1. BiSb (R3m), (11-20) surface, 6.7 Å film: DFT (PBE) ionization potential (IP) 4.41 eV
2. Ti2SiGe (Pmmm): DFT (PBE) density of states within about 0.4 eV of the Fermi energy 0.663 states/eV per atom
3. Al4TeSe2S (P3m1, no. 156), Sn(Al) (site 4 of 4), (0001) biaxial strain ε∥ = +0.75% (ordered-cell indexing), 6.25% Sn: B3LYP calculated largest energy gap near the Fermi level 1.016 eV, calculated E_gap (HOMO-LUMO) 0.000 eV
4. ordered In0.2Al0.8P (11-20) surface (R3m, no. 160), thickness t = 7.8 Å: DFT (PBEsol) ionization potential (IP) 5.66 eV
5. ordered PbS0.5Se0.5 (R-3m, no. 166): PET-OMAD-S (machine-learned potential) enthalpy of formation -0.54 eV/atom
6. metacinnabar (HgS), V(Hg)^{0}, 32-site supercell, μ_Hg at the Hg-rich limit: SevenNet-0 (machine-learned potential) defect formation energy 1.58 eV
7. Li2PbGeS4 (I-42m, no. 121), Sb(Ge), site fraction 1/4: DFT (PBEsol) (remark: doubtful: the moment doesn't fit the electron count, so bands are partly filled on this k-mesh) total magnetic moment per cell 0.828 μB, largest local magnetic moment (spin contribution) 0.107 μB
8. ordered Sn0.375Si0.625 (Pm, no. 6): DFT (PBE) (remark: doubtful: the gap is so narrow that the bands may be inverted) hole eff. mass (directional harmonic avg.) 0.113 m0
9. ordered NbAs0.5P0.5 (010) surface (Imm2, no. 44), thickness t = 6.8 Å: DFT-LDA density of states within about 0.2 eV of the Fermi energy 0.631 states/eV per atom
10. In3GaSe3S (P3m1, no. 156): HSE06@PBE calculated largest energy gap near the Fermi level 1.201 eV, calculated E_gap (HOMO-LUMO) 1.201 eV
11. Li4SiGeO6 (010) surface (Cm, no. 8), thickness t = 4.7 Å: WC ionization potential (IP) 5.85 eV
12. TiSe (P63/mmc, no. 194), B(i)^{0}, 36 atoms/cell: DFT (PBEsol) density of states within about 0.4 eV of the Fermi energy 0.621 states/eV per atom
13. SnSi7 (P3m1): DFT (r2SCAN) lattice parameter a 3.922 Å, lattice parameter c 13.04 Å
14. C49-TiSi2 (001) surface, thickness t = 5.4 Å: DFT (PBEsol) work function Φ 4.52 eV; vs experimental value: TiSi2 (Fddd): work function = 3.95 eV
15. CoNiB (010) surface (Ima2, no. 46), thickness t = 5.0 Å: DFT (PBE) average nearest-neighbor distance 1.977 Å, slab thickness d between the centres of the outermost atoms 4.016 Å, minimum atomic pair distance r_min 1.940 Å
16. NiPS3 (C2/m, no. 12), C(i)^{0}, 30 atoms/cell: rVV10 largest displacement of a host atom 1.278 Å